Computed values

non-crystalline In–Ga–Zn oxide with [In]:[Ga]:[Zn] = 1:1:4, O atom (bonded to 1 In, 1 Ga and 2 Zn; 3.42 Å from the defect) at interstitial H (charge +1; as a hydroxyl; nearest metals Zn at 2.3 Å, Ga at 2.4 Å, Ga at 2.7 Å, Zn at 2.8 Å and Zn at 3.2 Å) by r²SCAN (remark: not checked against measurements; a learned potential made the glass; includes a lasting rearrangement of the glass; without the cell's charged background, about 0.2 eV higher per unit of positive charge; with the core hole its sign may differ) -> initial-state ΔBE(O 1s) vs. the O mean in the defect-free film -0.07 eV, initial-state oxygen 1s core-electron binding energy minus that of the same atom without the defect -0.17 eV
single gas-phase pair of neutral Ar and I atoms, spin-polarized (unrestricted), lowest state found by scalar-relativistic r2SCAN -> spin-squared expectation value ⟨S²⟩ at 0.6 Å 3.76, spin-squared expectation value ⟨S²⟩ at 0.7 Å 3.76, spin-squared expectation value ⟨S²⟩ at 0.8 Å 3.76, spin-squared expectation value ⟨S²⟩ at 0.9 Å 0.75, spin-squared expectation value ⟨S²⟩ at 1 Å 0.75, spin-squared expectation value ⟨S²⟩ at 1.1 Å 0.75
amorphous InGaZnO4 of low density (5.24 g/cm³), hydroxyl's O at interstitial H (charge -1; with two electrons trapped on metals) by r2SCAN ΔSCF (remark: a learned potential made the glass; without the cell's charged background, about 0.2 eV higher per unit of positive charge; some sites may ionize in a larger cell; some sites aren't minima in HSE06; most sites include a lasting rearrangement of the glass; most sites are probably less stable than at charge +1) -> mean O 1s binding-energy shift of the 6 sites coordinated by 1 In and 1 Ga, referenced to the mean for O in the defect-free film 0.96 eV, mean O 1s binding-energy shift of the 6 sites coordinated by 1 In and 1 Zn, referenced to the mean for O in the defect-free film 0.68 eV, mean O 1s binding-energy shift of the 3 sites coordinated by 1 In and 2 Zn, referenced to the mean for O in the defect-free film 1.13 eV
the aqueous conversion of [Mn(HO2)2(H2O)4] (octahedral, sextet, ligand bound by 2 O, protonated at O ×2) to [Mn(HO2)2(H2O)3] (trigonal bipyramidal, sextet, ligand bound by 2 O, protonated at O ×2), balanced by liquid water; ligand, in any protonation state: peroxide by ωB97M-V/SMD//B3LYP-D4 with no outer waters (remark: not checked against measurements) -> Gibbs energy change under standard-state conditions at 25 °C 0.7 kJ/mol
pristine W(110), W atom (in C5O5W; bonded to 5 C, and to 3 W of the surface) of reacted W(CO)6 (split into C5O5W (on W) and CO (on W)), areal coverage of 0.88 per square nanometer by PBEsol ΔSCF on r2SCAN+rVV10 geometries (remark: its lab check passed, but had no case like this; other products may be lower; less sure for a transition metal in a compound) -> W 4f7/2 XPS peak position on a Fermi-referenced binding-energy scale calibrated with one measured line 31.10 eV, W 4f7/2 BE shift from the substrate signal -0.29 eV
hydroxylated α-cristobalite SiO2(101) (single silanols, 4.9 OH/nm²), surface O atom (bonded to Si, and to Ta of the adsorbate; 0.1 Å above the adsorbate-free surface's top heavy atom) beside the adsorbed product of the step O-H* + Ta(NMe2)5 → O-Ta(NMe2)4* + HNMe2, areal coverage of 0.61 per square nanometer by HSE06 ΔSCF on r2SCAN+rVV10 geometries (remark: its lab check passed, but had no case like this; the product may have lower forms) -> O 1s BE (vs. E_vac of the adsorbate-free surface, one-point calibration to experiment) 536.00 eV, O 1s BE shift from the substrate signal -1.95 eV
single gas-phase pair of neutral B and Zn atoms, collision treated classically, repulsive wall only, lowest state found, as a function of relative translational energy by scalar-relativistic PBE0 (remark: not checked against measurements) -> diffusion cross-section Q⁽¹⁾ at E = 100 eV 1.91 Å², diffusion cross-section Q⁽¹⁾ at E = 300 eV 1.05 Å², diffusion cross-section Q⁽¹⁾ at E = 1000 eV 0.471 Å², diffusion cross-section Q⁽¹⁾ at E = 3000 eV 0.189 Å²
N(CH3)2 adsorbed on the N/Ti-terminated TiN(100) surface by rev-vdW-DF2 (remark: this method missed its lab check) -> E_f [CH4(g)/NH3(g)/H2(g) reference] 1.26 eV
zinc-blende GaAs in F-43m, Mn on Ga's site by r2SCAN with HSE06 band edges (remark: spin-orbit coupling matters here, and is left out; less sure for a partly filled d or f shell; this method missed its lab check) -> acceptor level (0/-1) above Ev 0.24 eV, acceptor level (0/-1) below Ec 1.11 eV; vs experimental value: GaAs (F-43m): defect level above the valence band = 113 meV (for Mn, acceptor, neutral ground state, bulk), defect level above the valence band = 0.1 eV (for Mn, acceptor, rounded value)
hydroxylated monoclinic HfO2(-111), with 2.3 terminal OH and 2.3 bridging OH per nm², band of the Hf-O stretch of OH bonded to Hf (one mode per cell) at the reacting site before the step O-H* + MoO2Cl2 → O-MoO2Cl* + HCl, 1.3 nm² cell by r2SCAN+rVV10 -> bond length averaged over the stretching bonds 2.037 angstrom, longitudinal Cartesian force constant between the bonded atoms 12.6 eV/Å²
H_i defect in amorphous In-Ga-Zn oxide, cation ratio In:Ga:Zn = 1:3:2, model 3 (168 atoms/cell) by HSE06 (relaxed in HSE06) + transition-state theory with r2SCAN prefactors (remark: a learned potential made the glass; the activation energy is too high, to judge by measurements) -> log10 of the defect diffusion coefficient in cm²/s for charge state +1 at 100 °C -24.5, log10 of the defect diffusion coefficient in cm²/s for charge state +1 at 200 °C -19.7, log10 of the defect diffusion coefficient in cm²/s for charge state +1 at 300 °C -16.5, log10 of the defect diffusion coefficient in cm²/s for charge state +1 at 400 °C -14.2
AlN(0001), with NH2 on three in four of the top Al atoms and NH3 on the rest, reaction N-H* + butanal → N-(butanal·H)*, 1.00 nm² cell by HSE06-D3(BJ)//r2SCAN+rVV10 (remark: r2SCAN+rVV10 missed its lab check on barriers; a lower, reacted state exists; the polar slab has an unscreened field) -> activation energy Ea referenced to the adsorbed state 0.73 eV
amorphous indium-zinc oxide (1:3 In:Zn), In atom (neighbours O at 2.07, 2.22, 2.27, 2.27 and 2.37 Å; H at 1.73 Å; nearest metal Zn at 2.90 Å; 1.73 Å from the defect) at an O vacancy holding one H (charge -1; as H on metal; the missing O was bonded to 3 In and 1 Zn; nearest metals In at 1.7 Å, Zn at 2.0 Å, Zn at 2.2 Å, Zn at 2.7 Å and Zn at 3.0 Å) by LAK ΔSCF on r2SCAN geometries (remark: not checked against measurements; a learned potential made the glass; it may ionize in a larger cell; metals trap two of the electrons, and in HSE06 such forms are almost never as stable as charge +1; without the cell's charged background, about 0.2 eV higher per unit of positive charge) -> In 3d XPS binding energy shift vs. the mean over In atoms in the defect-free film -0.24 eV
a shorted capacitor of wurtzite Al0.75Sc0.25N (0001) between Mo(110) electrodes, 8 cation planes thick, ordered alloy with zigzag chains of the rarer cation, bcc Mo strained to fit the film, abrupt single-domain model by TASK on r2SCAN+rVV10 geometries (remark: the same calculation in HSE06 missed its lab check; the electrode is strained by up to 6.3%) -> Φn (P pointing away from the interface) 1.75 eV, electron injection barrier at the electrode to which the polarization points 2.62 eV, p-type SBH (polarization away from the interface) 3.11 eV, p-type Schottky barrier with polarisation pointing towards the interface 2.24 eV
aqueous Si-O scission with F⁻ as the etching species (Si(OH)3-OSi(OH)3 cluster for SiO2), 1 further explicit water, etchant at 1 mol/L, associative path by ωB97M-V/C-PCM//B3LYP-D4 (remark: this method missed its lab check; the change with temperature is unreliable; with so few waters the separated reactants lie too high, so the etchant seems too reactive) -> log10 of the Eyring rate constant per bond (s⁻¹) at 80 °C and 1 M etchant 5.5
amorphous HfO2 capacitor with TiN(001) electrodes and 5.2 excess O atoms per nm², O atom (bonded to 3 Hf at 2.08 to 2.21 Å; 2.0 Å from the defect's centre; 5.0 Å into the amorphous HfO2 from the electrode's outer plane) at an O vacancy (4.2 Å into the amorphous HfO2 from the electrode's outer plane) in a stack by PBEsol ΔSCF on r2SCAN geometries (remark: atoms' shifts narrowly missed their lab check; one small model of the interface; the stack has a lower, rebuilt form; includes a wider rearrangement of the stack) -> defect-induced shift in the O 1s binding energy of the same atom -0.15 eV, ΔEB^initial(O 1s) vs. the same atom without the defect -0.13 eV, final-state contribution to the O 1s core-level shift relative to the same atom without the defect -0.02 eV